Calculations on the Va_Ni× defect (8-fold site) in LaNi3Cu intermetallic in Imma (30-atom simulation cell) with r²SCAN yield a density of states N(E) averaged over approximately E_F ± 0.4 eV of 0.793 states/eV per atom. Calculations on the Y_Ta× defect in yttrium tantalum carbide Y2Ta2C3 in P-1 (35-atom simulation cell) with HSE06 yield a density of states N(E) averaged over approximately E_F ± 0.4 eV of 0.299 states/eV per atom. Calculations on a vanadium atom occupying a manganese lattice site in manganese palladium sulfide MnPd5S in P4/mmm (on 1 of 4 sublattice sites) with r²SCAN yield a density of states N(E) averaged over approximately E_F ± 0.4 eV of 0.448 states/eV per atom, a spin polarization ratio near the Fermi energy of 18.09 %, a net spin magnetization integrated over the cell of 16.79 Bohr magnetons and a max. atomic spin moment m_s of 4.420 Bohr magnetons. Calculations on the H_i× defect in LaCuGa intermetallic in P31m (27-atom simulation cell) with r²SCAN yield a density of states N(E) averaged over approximately E_F ± 0.4 eV of 0.501 states/eV per atom. Calculations on Sn substituting for In (7-fold site) in Sr3Au2In7 in C2/m (1 in 21) with PBEsol yield a density of states N(E) averaged over approximately E_F ± 0.4 eV of 0.409 states/eV per atom. Calculations on the Cl_S defect (site 2 of 3) in titanium manganese sulfide TiMn2S6 in P-3m1 (on 1 of 24 sublattice sites) with r2SCAN+rVV10 yield a density of states N(E) averaged over approximately E_F ± 0.4 eV of 0.212 states/eV per atom, a spin polarization ratio near the Fermi energy of 47.16 %, a net spin magnetization integrated over the cell of 24.95 Bohr magnetons and a max. atomic spin moment m_s of 3.395 Bohr magnetons. Calculations on Hf4AlC2Te in P-6m2 with revTPSS yield a density of states N(E) averaged over approximately E_F ± 0.4 eV of 0.269 states/eV per atom. With r²SCAN, we obtain for the Ag_Pd defect (11-fold site) in Fe2P-type Pd2Ge (x_Ag = 16.7%) a density of states N(E) averaged over approximately E_F ± 0.4 eV of 0.197 states/eV per atom. Calculations on the Sn_i× defect in titanium tin oxide Ti6Sn2O in P-3m1 (27-atom simulation cell) with HSEsol yield a density of states N(E) averaged over approximately E_F ± 0.4 eV of 0.548 states/eV per atom. With r²SCAN, we obtain for the Cu_Ru defect (site 2 of 3) in La2Ru3CoGa4 intermetallic in C222 (on 1 of 9 sublattice sites) (remark: doubtful: the average over energy may be far from the value at the Fermi level itself, and can even change the other way) a density of states N(E) averaged over approximately E_F ± 0.4 eV of 0.530 states/eV per atom. Calculations on the Co_Ge× defect in cobalt aluminum germanide Co6AlGe in P4/mmm (32-atom simulation cell) with r²SCAN yield a density of states N(E) averaged over approximately E_F ± 0.4 eV of 0.732 states/eV per atom, a spin polarization ratio near the Fermi energy of -57.70 %, a net spin magnetization integrated over the cell of 41.01 Bohr magnetons and a max. atomic spin moment m_s of 2.130 Bohr magnetons. Calculations on Au substituting for Pd in PdTe2 in P-3m1 (1 in 9) with HSE06 yield a density of states N(E) averaged over approximately E_F ± 0.4 eV of 0.385 states/eV per atom. Calculations on the P_Te defect (site 1 of 2) in indium bismuth telluride In4BiTe3 in I4/mmm (on 1 of 12 sublattice sites) with HSE06 yield a density of states N(E) averaged over approximately E_F ± 0.4 eV of 0.291 states/eV per atom. With r²SCAN, we obtain for a neutral Y-on-Sr antisite in SrLaY2Co in P4/mmm (30-atom cell) a density of states N(E) averaged over approximately E_F ± 0.4 eV of 1.132 states/eV per atom. With PBEsol, we obtain for the Co_Cr defect (site 1 of 2) in hafnium niobium chromium nitride HfNb2Cr2N5 in R3m (on 1 of 8 sublattice sites) a density of states N(E) averaged over approximately E_F ± 0.4 eV of 0.372 states/eV per atom, a spin polarization ratio near the Fermi energy of -19.26 % and a max. atomic spin moment m_s of 2.088 Bohr magnetons. Calculations on a neutral Pd vacancy (next to 2 Si) in Pd5Si in Cmcm (36-atom cell) with PBEsol yield a density of states N(E) averaged over approximately E_F ± 0.4 eV of 0.727 states/eV per atom. With PBEsol, we obtain for the Sc_Ca defect (next to 6 Ga and 2 Ni) in Ca3NiGa3 intermetallic in P-1 (on 1 of 12 sublattice sites) (remark: doubtful: it relaxed to a cell whose proportions differ from the given one's by over 8%) a density of states N(E) averaged over approximately E_F ± 0.4 eV of 0.575 states/eV per atom. Calculations on Sb substituting for Sn (site 1 of 4) in Si3GeSn2 in P3m1 (1 in 12) with r²SCAN yield a density of states N(E) averaged over approximately E_F ± 0.4 eV of 0.195 states/eV per atom. With PBEsol, we obtain for the Va_Ti× defect (site 2 of 2) in tungsten titanium oxide WTi3O8 in C2/m (36-atom simulation cell) a density of states N(E) averaged over approximately E_F ± 0.4 eV of 0.361 states/eV per atom, a net spin magnetization integrated over the cell of 0.000 Bohr magnetons and a max. atomic spin moment m_s of 0.000 Bohr magnetons. Calculations on CuNiIrS4 in Imma with PBEsol yield a density of states N(E) averaged over approximately E_F ± 0.4 eV of 0.510 states/eV per atom. Calculations on Y6AlSb2 in P-62m with r2SCAN+SOC yield a density of states N(E) averaged over approximately E_F ± 0.4 eV of 1.201 states/eV per atom. Calculations on LaY5As3P3 in Cm with BEEF-vdW yield a density of states N(E) averaged over approximately E_F ± 0.4 eV of 0.117 states/eV per atom. Calculations on the Va_O× defect in zirconium aluminum oxide Zr3AlO in Cmcm (30-atom simulation cell) with HSE06 yield a density of states N(E) averaged over approximately E_F ± 0.4 eV of 0.493 states/eV per atom. Calculations on the B_i× defect in Ti3VC2N2 in Cm (32-atom simulation cell) with PBEsol yield a density of states N(E) averaged over approximately E_F ± 0.4 eV of 0.373 states/eV per atom. Calculations on Ga substituting for Zn (site 1 of 3) in Ba2PdZn4Ge3 in C222 (1 in 12) with r²SCAN yield a density of states N(E) averaged over approximately E_F ± 0.4 eV of 0.248 states/eV per atom. Calculations on the O_N defect in CrWCN in P3m1 (on 1 of 9 sublattice sites) with PBEsol yield a density of states N(E) averaged over approximately E_F ± 0.4 eV of 0.525 states/eV per atom, a spin polarization ratio near the Fermi energy of 12.20 %, a net spin magnetization integrated over the cell of 2.443 Bohr magnetons and a max. atomic spin moment m_s of 0.776 Bohr magnetons. With r²SCAN, we obtain for the Ga_Si defect (site 1 of 3) in Nb2W3Si3C8 in P3m1 (x_Ga = 8.33%) a density of states N(E) averaged over approximately E_F ± 0.4 eV of 0.416 states/eV per atom. Calculations on VSnS3Te in P3m1 with r2SCAN+D3(BJ) yield a density of states N(E) averaged over approximately E_F ± 0.4 eV of 0.332 states/eV per atom, a spin polarization ratio near the Fermi energy of 73.92 % and a max. atomic spin moment m_s of 1.433 Bohr magnetons. Calculations on a two-dimensional crystal of zirconium rhenium selenide ZrReSe4 with HSEsol yield a density of states N(E) averaged over approximately E_F ± 0.4 eV of 0.311 states/eV per atom. With HSE06, we obtain for a neutral In-on-Ba antisite in BaPt4In in F-43m (24-atom cell) a density of states N(E) averaged over approximately E_F ± 0.4 eV of 0.315 states/eV per atom. With HSE06+D3(BJ), we obtain for the Re_Mo defect (site 2 of 2) in tungsten titanium molybdenum sulfide WTiMo2S8 in Pmm2 (on 1 of 4 sublattice sites) a density of states N(E) averaged over approximately E_F ± 0.4 eV of 0.134 states/eV per atom. Calculations on the Va_Ba× defect (13-fold site) in Ba4BiTeO in Cmcm (28-atom simulation cell) with r2SCAN+SOC yield a density of states N(E) averaged over approximately E_F ± 0.4 eV of 0.451 states/eV per atom.